Calculated properties

Within r²SCAN, Pb substituting for Sn in KSn2I5 [Fmmm] (1 in 8) is found to have a lattice constant c of 15.79 Å, a mean distance from the doped site to its 8 nearest neighbours of 3.425 Å and a change in volume per atom of 0.744 %.
Within r²SCAN, a (110)-oriented CoPtNi$_2$Al$_4$ surface [P4mm] (10.2-Å-thick slab) is found to have a surface energy of 1.70 J/m2.
Within r²SCAN, B on the C site (BC) in Ba$_3$RhC$_3$N$_3$ [P6$_3$/m] (substituted fraction x = 1/12) is found to have a substitution energy of -0.30 eV.
The (110) surface of Sc5Ag4Zn [P4/mmm] (4.8 Å film) was studied in PET-OMAD-S (machine-learned potential), where its surface energy equals 1.19 J/m2.
Within MACE-MPA-0 (machine-learned potential), ordered ScTa$_{0.5}$Nb$_{0.5}$Ge [P$\bar{4}$m2] is found to have a formation energy of -0.62 eV/atom.
Sb on the Si site (SbSi) in SrPd$_2$GaSi [P4/nmm] (substituted fraction x = 1/8) was studied in PET-OMat-S (machine-learned potential), where its substitution energy equals -0.05 eV.
A neutral Ga vacancy (VGa) in Ti$_3$Pt$_2$Ga [P4/mmm] (24-site supercell) was studied in r2SCAN+SOC, where its density of states within about 0.4 eV of the Fermi level equals 0.973 states/eV per atom.
Within r²SCAN, the (10-10) surface of Rh2Au3Zn4 [P-3m1] (3.7 Å film) is found to have a calculated band gap of 0.00 eV.
a (100)-oriented HfPd$_5$Cu$_2$ surface [I4/mmm] (10.0-Å-thick slab) was studied in HSE06 (remark: doubtful: it includes the strain energy of another functional's geometry), where its surface energy equals 1.68 J/m2.
The neutral Li interstitial ($\mathrm{Li_{i}}$) in PtPbAsO$_6$ [P312] (27-site supercell) was studied in optB88-vdW, where its density of states within about 0.4 eV of the Fermi level equals 0.298 states/eV per atom.
The (100) surface of RaMnSbF [P4/nmm] (4.5 Å film) was studied in HSE03 (remark: not the ground state), where its net magnetic moment equals 1.06 μB/atom.
A two-dimensional structure of monoclinic VPtSe3Te [Pm] (1-layer) was studied in TM (remark: doubtful: it includes the strain energy of another functional's geometry), where its formation energy equals -0.46 eV/atom.